Calculated properties

When fragmentation of a free Pt(CO) molecule into CO⁺ + Pt⁻ by inelastic electron scattering is calculated with r2SCAN-D4//ωB97X-D3(BJ) (remark: not checked against measurements; includes a large, rough spin-orbit shift), the thermochemical threshold at 0 K is 15.09 eV.
When the gas-phase dissociative electron attachment e⁻ + BMe(NEtMe) → B(NEtMe) + CH3⁻ is calculated with r2SCAN-D4//ωB97X-D3(BJ) (remark: not checked against measurements), the thermochemical threshold at 0 K is 3.21 eV.
We ran r2SCAN-D4//ωB97X-D3(BJ) on gas-phase negative ion formation via e⁻ + ZnCl(O2CH) → Zn(O2CH) + Cl⁻ (remark: not checked against measurements) and found that its thermochemical threshold at 0 K is 0.78 eV.
When the electron-induced dipolar dissociation of gaseous Sr(O2CH)2 into Sr(O2CH)⁺ and O2CH⁻ is calculated with ωB97M-V//ωB97X-D3(BJ) (remark: not checked against measurements), the thermochemical threshold at 0 K is 7.28 eV.